{"formula": "α-cristobalite SiO2(101) with 4.9 single silanols per nm²", "case": "reaction O-SiH2(NHtBu)* + NH2 → O-SiH(NHtBu)* + NH3 (hydrogen abstraction by a radical; following O-H* + SiH2(NHtBu)2 → O-SiH2(NHtBu)* + tBuNH2; the grafted Si is bonded to one O of the surface), 1.63 nm² cell", "xc": "rev-vdW-DF2//r2SCAN+rVV10", "remark": "not checked against measurements; depends by tenths of an eV on whether the radical is hydrogen-bonded; depends on whether the radical takes a hydrogen bond", "activation barrier (from the adsorbed state) [eV]": 0.25, "transition-state energy (relative to the separated reactants) [eV]": -0.22, "reverse barrier (from the adsorbed products) [eV]": 1.34, "overall barrier (largest rise from any state to a later one, desorption included) [eV]": 0.62}
{"formula": "CaO:Ba (rock salt, 2 Ba_Ca in 16 f.u.)", "case": "one quasi-random cell, stress-free, space group Fmmm, pseudocubic axes a ≤ b ≤ c", "xc": "LDA", "remark": "the same calculation in PBEsol on the r2SCAN+rVV10 structure missed its lab check", "optical permittivity along a": 3.98, "optical permittivity along b": 3.98, "optical permittivity along c": 3.98}
{"formula": "luzonite-type Ga0.75Al0.25As", "case": "Mg_Al center, alloy with ordered site occupancies", "xc": "DD-RSH-CAM", "remark": "this method missed its lab check", "highest stable charge [e]": 0.00, "lowest stable charge [e]": -1}
{"formula": "N on O's site with added H near the interface of amorphous Al2O3 on amorphous InGaZnO4", "case": "6.6 Å into the amorphous InGaZnO4 from interface 2", "xc": "HISS", "remark": "one site in one model; one charge is only metastable; the glass itself may hold the carrier; the passivant doesn't stay bonded at the defect; includes a wider rearrangement of the stack; an unsure charge correction; its depth differs with its charge; the same calculation in HSE06 missed its lab check", "transition level above valence band of amorphous InGaZnO4 (+6/+5) [eV]": 3.88}
{"formula": "gas-phase dissociative ionization e⁻ + Co(allyl)(CO)2 → Co(allyl)(CO) + CO⁺ + 2 e⁻", "xc": "CCSD(T)//ωB97X-D3(BJ)", "remark": "not checked against measurements; some of this molecule's thresholds have a large triples correction", "thermochemical threshold energy at 0 K [eV]": 16.17}
{"formula": "Ni(CH2CHCH) adspecies on the Al termination of NiAl(100)", "xc": "r2SCAN+rVV10//rev-vdW-DF2", "remark": "the same calculation in rev-vdW-DF2 missed its lab check", "formation energy (against Ni(s), CH4(g) and H2(g)) [eV]": 1.94}
{"formula": "solid W(C5H8N2)(CO)5 (C5H8N2 has SMILES Cn1[c-][n+](C)cc1)", "case": "molecular crystal, space group Cc, 4 formula units per primitive cell, hypothetical packing copied from the Cr analogue", "xc": "r2SCAN+rVV10//rev-vdW-DF2", "remark": "the same calculation in rev-vdW-DF2 missed its lab check on differences between like compounds", "static sublimation energy (no vibrations) [kJ/mol]": 123.7, "sublimation enthalpy at 298 K [kJ/mol]": 118.4}
{"formula": "the reaction HfCp2(NH)Cl2* → HfCp2(NH)Cl* + Cl* on Hf/N-terminated HfN(100)", "xc": "rev-vdW-DF2", "remark": "this method puts whole depositions too far uphill", "reaction energy (each species adsorbed separately) [eV]": -0.73}
{"formula": "reaction Ni(iPr-dad)2* → Ni(CH3CH(CH3)NCHCHNC(CH3)CH3)(iPr-dad)* + H* on Ni/Si-terminated NiSi(010) (axes b < a < c)", "case": "iPr-dad: 1,4-diisopropyl-1,4-diazabutadiene", "xc": "optB88-vdW//rev-vdW-DF2", "remark": "this method puts whole depositions too far uphill", "reaction energy (each species adsorbed separately) [eV]": -0.79}
{"formula": "WC", "sg": "P-6m2", "case": "free-standing 3.06 nm thick (11-20) film, 21 atomic layers, 300 K, current along [0001], by projection on atomic spheres", "xc": "r2SCAN", "remark": "magnetic here, unlike the bulk, perhaps spuriously; functionals differ widely on its moments", "share of the ballistic conductance (layer 7 from the top, W/C) [%]": 2.6, "share of the ballistic conductance (layer 8 from the top, W/C) [%]": 2.9, "share of the ballistic conductance (layer 9 from the top, W/C) [%]": 3.1, "share of the ballistic conductance (layer 10 from the top, W/C) [%]": 3.4, "share of the ballistic conductance (layer 11 from the top, W/C) [%]": 3.3}
{"formula": "monoclinic HfO2", "sg": "P21/c", "case": "La on Hf's site next to Zr on Hf's site, charge 0, spin 1/2, about C1 symmetry, nucleus: Zr with 7 O at 1.97 to 2.27 Å, part of the defect, 3.89 Å from the atom with the most spin", "xc": "DD-PBE0 on HSE06 geometries", "remark": "the isotropic part lacks core polarization", "axial ⁹¹Zr hyperfine coupling b (A∥ = a + 2b) [MHz]": -0.08}
{"formula": "reaction Ru(cymene)(tmm)* → Ru(cyclo[C(C(CH3)2)CHCHC(CH3)CHCH])(tmm)* + H* on Ru(0001) precovered with 5.0 O per nm²", "case": "1.59 nm² cell, cymene: p-cymene, tmm: trimethylenemethane", "xc": "RPBE//rev-vdW-DF2", "remark": "any barrier to entering the layer is left out", "energy of the transition state relative to the gas-phase reactant [eV]": 2.15}
{"formula": "TaN", "sg": "P-6m2", "case": "cleavage through a sheet of Cu on Ta sites in the (10-10) plane, WC-type structure, 2.95 Cu per nm² or 1 per 4 primitive cells of the plane, neutral cell, cut between atomic planes 1.70 Å apart, with N outermost on one side and Ta on the other, with Cu in the crystal before cleaving", "xc": "r2SCAN", "remark": "r2SCAN probably overstates the clean faces' magnetism", "Bader charge of Cu [e]": 0.48, "shortest Cu-N distance [Å]": 2.323, "expansion normal to the sheet [Å]": 0.01}
{"formula": "a-InGaZnO (In:Ga:Zn = 1:4:1)", "case": "O atom (bonded to 2 Ga and 1 Zn at 1.84 to 2.00 Å), non-defective cell, melt-quench realization 8", "xc": "r2SCAN with semicore states", "remark": "such values missed their lab check; a learned potential made the glass", "quadrupole coupling C_Q of ¹⁷O [MHz]": 5.28}
{"formula": "B4 zinc(II) oxide", "case": "Ag_Zn-Al_Zn, charge +1, C1 symmetry, local vibrational mode: the 8th highest of 8, in a phonon gap", "xc": "r2SCAN", "share of the mode's kinetic energy (on an O 1.75 Å from the defect's Al)": 0.31, "share of the mode's kinetic energy (on the defect's Al)": 0.19, "share of the mode's kinetic energy (on a nearby Zn)": 0.11, "share of the mode's kinetic energy (on an O 1.79 Å from the defect's Al)": 0.09, "share of the mode's kinetic energy (on an O 1.80 Å from the defect's Al)": 0.02, "share of the mode's kinetic energy (on a nearby Ag)": 0.02}
{"formula": "MoN(PF3)(ad) → Mo(PF3)(ad) + N(ad) on β-Mo2N(001) (Mo/N-terminated)", "xc": "r2SCAN+rVV10//rev-vdW-DF2", "remark": "this method puts whole depositions too far uphill; a ligand is bound by another atom than usual", "reaction energy (each species adsorbed separately) [eV]": 0.16}
{"formula": "tetragonal (P42/nmc) ZrO2", "case": "clamped to the polar phase's (101) plane at +3% biaxial strain, in its own lowest orientation", "xc": "HSE06 on r2SCAN+rVV10 geometries", "remark": "the same calculation in r2SCAN+rVV10 missed its lab check; the tetragonal cell is distorted, and is tetragonal only on average", "energy relative to the polar Pca21 film [meV per formula unit]": -0.2}
{"formula": "w-AlN(0001) capacitor (Al(111) electrodes, shorted, V = 0)", "case": "8 cation planes thick, fcc Al strained to fit the film, abrupt single-domain model, polarized from bottom to top, with one N vacancy in the layer of cation plane 7 from the bottom, one per 58 Å², neutral cell", "xc": "PBEsol on r2SCAN+rVV10 geometries", "remark": "not checked against measurements; an electrode reconstructed", "vacancy formation energy (relative to N2 at 0 K, uncorrected) [eV]": 4.91}
{"formula": "missing O atom with added H near the Al2O3-on-In-terminated-InAs(001) interface", "case": "0.4 Å into the amorphous Al2O3 from interface 1, the upper cation-terminated (001) face of InAs against Al2O3", "xc": "HISS", "remark": "one site in one model; includes a wider rearrangement of the stack; a lower structure may be missing; the passivant doesn't stay bonded at the defect; its depth differs with its charge; not checked against measurements", "passivation reaction energy (negative if exothermic) exchanging atoms with H2 molecules (Fermi level at mid-gap of InAs) [eV]": 0.05}
{"formula": "Mo", "sg": "Im-3m", "case": "F-F pair (F off-centre on a vacant Mo site), 108-site supercell, 2.52 Å apart, on lattice sites 4.46 Å apart, sharing 3 host neighbours, each F beside 5 Mo", "xc": "RPBE on rescaled r2SCAN geometries", "remark": "the same calculation in r2SCAN missed its lab check on indium's pairs in Cu and Ag; may include binding to the vacancy beside F; the interaction reaches far, so further shells and periodic images may matter", "binding energy (positive if they attract) [eV]": 0.433}
{"formula": "tellurobismuthite (bismuth(III) telluride)", "case": "O_i center, chemical potentials referenced to the elemental phases", "xc": "HSE06", "remark": "a lower state may be missing; not checked against measurements", "formation energy with Fermi level in mid gap [eV]": -0.17, "most stable charge with Fermi level in mid gap [e]": 0.00, "formation energy with Fermi level at valence band top (charge 0) [eV]": -0.17, "formation energy with Fermi level at valence band top (charge -2) [eV]": 0.95}
{"formula": "Si(001)-(2×1):H at an in-plane strain of +1.5%", "case": "neutral Te atom on Si's site, surface cell area 2.44 nm²", "xc": "RPBE//r2SCAN+rVV10", "remark": "r2SCAN+rVV10 missed its lab check", "segregation energy from the ninth atomic layer to the top atomic layer, with that site's H gone to the gas as ½ H2 (negative if favourable) [eV]": -1.53}
{"formula": "one Cl atom on free-standing monolayer h-BN with a Stone-Wales defect", "case": "the relaxed defect's two sides differ, and one is called the upper, at the transition state for passing through", "xc": "r2SCAN+rVV10", "remark": "bonds of the sheet break open; new bonds form within the sheet; the guest pulls one of the sheet's atoms from its place; the atom heals the defect", "height above the sheet's mid-plane [Å]": 0.02, "Bader charge of Cl [e]": -0.79, "magnetic moment in the PAW sphere of Cl [μB]": 0.00, "shortest distance from the guest Cl to the sheet's B [Å]": 1.75, "largest displacement of an atom of the sheet [Å]": 3.32, "deformation energy of the sheet [eV]": 4.85}
{"formula": "borosilicate glass with four B to 15 Si (modelled as Si30B8O72)", "case": "one CO2 molecule, at one cell's bottleneck, in a ring of 9 Si, 1 B and 10 O atoms, centred 1.81 Å from the nearest atom of the undisturbed glass, closest contact C to O 2.49 Å, at the transition state", "xc": "r2SCAN+rVV10", "remark": "the glass is a bond-switching model", "harmonic wavenumber of the guest with the glass held still (highest mode) [cm-1]": 2410, "harmonic wavenumber of the guest with the glass held still (2nd highest mode) [cm-1]": 1350, "harmonic wavenumber of the guest with the glass held still (3rd highest mode) [cm-1]": 630, "harmonic wavenumber of the guest with the glass held still (4th highest mode) [cm-1]": 620, "harmonic wavenumber of the guest with the glass held still (5th highest mode) [cm-1]": 250, "harmonic wavenumber of the guest with the glass held still (6th highest mode) [cm-1]": 210}